Calculated properties

PdHf4Zr3O16 (space group P1) by r2SCAN => volumetric mass density 8.06 g/cm^3, energy relative to the most stable decomposition products 38 meV atom⁻¹, cohesive energy (E_coh) 7.16 eV/atom
LaAl4C3N (space group C2/m) by r2SCAN => volumetric mass density 4.39 g/cm^3, energy relative to the most stable decomposition products 1 meV atom⁻¹, cohesive energy (E_coh) 5.71 eV/atom
BeGa2Se4 (space group I-4) by r²SCAN+rVV10 => volumetric mass density 5.00 g/cm^3, energy relative to the most stable decomposition products -10 meV atom⁻¹, cohesive energy (E_coh) 3.74 eV/atom
AgScSe4Sn (space group Imma) by r2SCAN => volumetric mass density 5.43 g/cm^3, energy relative to the most stable decomposition products 11 meV atom⁻¹, cohesive energy (E_coh) 3.80 eV/atom, total DOS at the Fermi energy 0.02 per eV per atom